Relaxed structures from a DFT study of the reaction HCHO* → HCO* + H* on Rh(111) precovered with 3.0 CH2CHCH2 per nm²

They can include metastable forms and reference structures, such as a clean host or a free molecule. Learned potentials proposed many of the starting structures, and made any amorphous part.

A slab (C9H15Rh64), relaxed in rev-vdW-DF2 with the first 32 atoms held:
88
Lattice="10.7803 0 0 -5.3901 9.336 0 0 0 22.5" pbc="T T F"
Rh 0 1.556 6
Rh 2.695 1.556 6
Rh 5.39 1.556 6
Rh 8.085 1.556 6
Rh -1.347 3.89 6
Rh 1.347 3.89 6
Rh 4.043 3.89 6
Rh 6.738 3.89 6
Rh -2.695 6.224 6
Rh 0 6.224 6
Rh 2.695 6.224 6
Rh 5.39 6.224 6
Rh -4.043 8.558 6
Rh -1.348 8.558 6
Rh 1.348 8.558 6
Rh 4.043 8.558 6
Rh 1.347 0.778 8.2
Rh 4.043 0.778 8.2
Rh 6.738 0.778 8.2
Rh 9.433 0.778 8.2
Rh 0 3.112 8.2
Rh 2.695 3.112 8.2
Rh 5.39 3.112 8.2
Rh 8.085 3.112 8.2
Rh -1.347 5.446 8.2
Rh 1.347 5.446 8.2
Rh 4.043 5.446 8.2
Rh 6.738 5.446 8.2
Rh -2.695 7.78 8.2
Rh 0 7.78 8.2
Rh 2.695 7.78 8.2
Rh 5.39 7.78 8.2
Rh 5.385 9.333 10.347
Rh 8.069 0.009 10.38
Rh 1.34 2.347 10.361
Rh 4.047 2.347 10.354
Rh 6.739 2.339 10.388
Rh 9.417 2.335 10.372
Rh -0.013 4.691 10.391
Rh 2.696 4.686 10.366
Rh 5.398 4.675 10.399
Rh 8.076 4.667 10.361
Rh -1.35 7.003 10.389
Rh 1.346 6.996 10.398
Rh 4.033 6.993 10.388
Rh 6.724 6.991 10.374
Rh -2.69 9.323 10.374
Rh -0.005 9.327 10.362
Rh 0.024 1.554 12.514
Rh 2.681 1.567 12.52
Rh 5.344 1.553 12.504
Rh -1.333 3.883 12.501
Rh 1.347 3.885 12.518
Rh 4.027 3.865 12.509
Rh -2.732 6.218 12.498
Rh -4.057 8.578 12.506
Rh 1.344 8.571 12.5
Rh 4.041 8.588 12.495
Rh 6.742 3.866 12.637
Rh 2.701 6.228 12.631
Rh -1.374 8.567 12.632
Rh 8.092 1.539 12.717
Rh -0.035 6.219 12.728
Rh 5.388 6.245 12.721
C 8.091 2.522 14.715
C 6.96 3.447 14.698
C 4.518 5.864 14.738
C 3.128 6.307 14.698
C -0.187 7.273 14.744
C -1.255 8.264 14.711
C 7.965 1.109 14.811
C -0.402 5.868 14.807
C 5.632 6.745 14.797
H -1.696 2.953 14.9
H 6.016 3 15.045
H 4.684 4.806 14.973
H -1.424 5.519 14.999
H 2.982 7.345 15.032
H 0.82 7.643 14.967
H 5.451 7.809 14.989
H 6.988 0.689 15.075
H -2.236 7.904 15.053
H -0.997 9.239 15.144
H 8.825 0.527 15.156
H 7.166 4.411 15.181
H 0.375 5.219 15.216
H 2.427 5.609 15.172
H 6.586 6.378 15.183
